Computed values

HSE06 gives (C2H6)(CH4)(HCl)2(PBrF2) in No. 1 a calculated E_g (direct) of 6.28 eV.

r2SCAN gives CaBeBCN in P4/mbm a ρ of 2.71 g/cm³ and a cohesive energy E_c of 5.73 eV per atom.

r2SCAN predicts that NaLiB2C2 in No. 187 has a volume of 8.5 Å3/atom.

r2SCAN gives GeSi (1 0 1) in No. 4 a γ_surf of 1.41 J/m².